At the HSE06 ΔSCF on r2SCAN+rVV10 geometries level, a Ti atom (in C3H9O3Ti; bonded to 3 O, and to 2 O of the surface) of the adsorbed product of the step O-H* + Ti(OMe)4 → O-Ti(OMe)3* + MeOH on hydroxylated anatase TiO2(001), with 4.7 terminal OH per nm² (coverage 0.78 per nm²) (remark: its lab check passed, but had no case like this; the real surface's full reconstruction is left out; the product may have lower forms; less sure for a transition metal in a compound) shows a Ti 2p3/2 BE shift from the substrate signal of -0.54 eV.